| Crystal | System | Method | Remark | Quadrupole coupling C_Q of ¹⁷O [MHz] | Field-gradient asymmetry η |
|---|---|---|---|---|---|
| amorphous InGaZnO4 of low density (5.24 g/cm³) | O atom (bonded to 1 Ga and 2 Zn at 1.90 to 1.96 Å), defect-free, quenched sample 6 | r2SCAN meta-GGA | such values missed their lab check; a learned potential made the glass | -2.83 | 0.85 |